Simulation summary

PBE gives L10 MnNi [P4/mmm] a crystal density of 8.07 g/cc, an E_hull (compound itself excluded from the hull) of -45 meV atom⁻¹, a cohesive energy per atom of 4.48 eV/atom and a DOS(EF) of 0.21 per eV per atom.
r²SCAN+rVV10 gives monoclinic SnTeO5 [P2_1/c] a net spin moment of 0.00 Bohr magnetons per atom.
r²SCAN gives trigonal Th3CN2 [P-3m1] a crystal density of 11.29 g/cc, an E_hull (compound itself excluded from the hull) of -2 meV atom⁻¹, a cohesive energy per atom of 7.15 eV/atom and a DOS(EF) of 0.37 per eV per atom.
r²SCAN predicts that Ti on 3-plane Si on GaAs(110) has an electron SBH of 0.724 eV.